First-principles data

[r²SCAN+rVV10] Ac6CrGe2S14 (P1): electrons per atom (filled shells, Cr 3d) = 4.7, band centre from the valence band top (filled shells, Cr 3d) = -1.87 eV, electrons per atom (filled shells, Ac 6d) = 1.8, electrons per atom (filled shells, Ac 5f) = 0.4, band centre from the valence band top (filled shells, Ac 5f) = -3.09 eV, electrons per atom (filled shells, Ge 4s) = 1.2
[r²SCAN+rVV10] PdN2F3 (C2/m): electrons per atom (filled shells, Pd 4d) = 7.9, band centre from the valence band top (filled shells, Pd 4d) = -3.33 eV, electrons per atom (filled shells, N 2p) = 3.0, band centre from the valence band top (filled shells, N 2p) = -6.19 eV, electrons per atom (filled shells, F 2p) = 5.6, band centre from the valence band top (filled shells, F 2p) = -3.72 eV
[r2SCAN meta-GGA] CdBO2(OH) (P21/c): electrons per atom (filled shells, O 2p) = 5.1, band centre from the valence band top (filled shells, O 2p) = -3.11 eV
[r2SCAN meta-GGA] FePd14Al (P4/mmm): electrons per atom (filled shells, Fe 3d) = 6.3, band centre from the Fermi level (filled shells, Fe 3d) = -4.11 eV, electrons per atom (filled shells, Pd 4d) = 9.3, band centre from the Fermi level (filled shells, Pd 4d) = -2.68 eV, electrons per atom (filled shells, Al 3p) = 2.0, band centre from the Fermi level (filled shells, Al 3p) = -4.00 eV
[r²SCAN+rVV10] La5AuS4 (C2/m): electrons per atom (filled shells, S 3p) = 4.5, band centre from the Fermi level (filled shells, S 3p) = -4.48 eV
[r²SCAN+rVV10] TaWS4 (Cmm2): electrons per atom (filled shells, Ta 5d) = 3.9, electrons per atom (filled shells, W 5d) = 4.9, band centre from the Fermi level (filled shells, W 5d) = -3.21 eV, electrons per atom (filled shells, S 3p) = 4.4, band centre from the Fermi level (filled shells, S 3p) = -3.36 eV
[r²SCAN+rVV10] La2SnTe5 (Pbam): electrons per atom (filled shells, Te 5s) = 1.7, band centre from the Fermi level (filled shells, Te 5s) = -11.22 eV, electrons per atom (filled shells, Te 5p) = 4.4, band centre from the Fermi level (filled shells, Te 5p) = -2.74 eV
[r2SCAN meta-GGA] Hf2Co3Si4 (Pbcn): electrons per atom (filled shells, Hf 5d) = 3.3, band centre from the Fermi level (filled shells, Hf 5d) = -3.10 eV, electrons per atom (filled shells, Co 3d) = 8.0, band centre from the Fermi level (filled shells, Co 3d) = -2.09 eV, electrons per atom (filled shells, Si 3p) = 2.9, band centre from the Fermi level (filled shells, Si 3p) = -4.37 eV
[r2SCAN meta-GGA] FeNi12As3 (P4/mmm): electrons per atom (filled shells, As 4p) = 3.8, band centre from the Fermi level (filled shells, As 4p) = -5.78 eV
[r2SCAN meta-GGA] LaPt10Bi (Pmmm): electrons per atom (filled shells, Bi 6s) = 2.0, band centre from the Fermi level (filled shells, Bi 6s) = -11.18 eV, electrons per atom (filled shells, Bi 6p) = 2.6, band centre from the Fermi level (filled shells, Bi 6p) = -4.40 eV
[r²SCAN+rVV10] scandium monotelluride (P-6m2): electrons per atom (filled shells, Sc 3d) = 2.0, band centre from the Fermi level (filled shells, Sc 3d) = -2.37 eV, electrons per atom (filled shells, Te 5s) = 1.7, band centre from the Fermi level (filled shells, Te 5s) = -12.27 eV, electrons per atom (filled shells, Te 5p) = 4.6, band centre from the Fermi level (filled shells, Te 5p) = -3.92 eV
[r2SCAN meta-GGA] Zr8Ga2C3N3 (P-3m1): electrons per atom (filled shells, C 2p) = 3.3, band centre from the Fermi level (filled shells, C 2p) = -2.99 eV, electrons per atom (filled shells, N 2p) = 4.1, band centre from the Fermi level (filled shells, N 2p) = -5.29 eV